Simulation summary

crystal	symmetry	theory	phonon-limited resistivity at 300 K [μΩ cm]
B11 TiAu	P4/nmm, tetragonal	r²SCAN	16.0
hexagonal ThAu₂	P6/mmm, hexagonal	r²SCAN	22.0
monoclinic Nb₇As₄	C2/m, monoclinic	PBEsol	110.0
rhombohedral Y₃Ag₂Al₇	R3̄m, rhombohedral	r²SCAN	21.0
L21 YAu₂In	-	r²SCAN	21.0
orthorhombic SmNiGe₃	Cmmm, orthorhombic	r²SCAN	30.0
tetragonal Co₈Sn	I4/mmm, tetragonal	PBEsol	6.0
Ti3TaN4	Pm-3m	PBEsol + SOC	19.0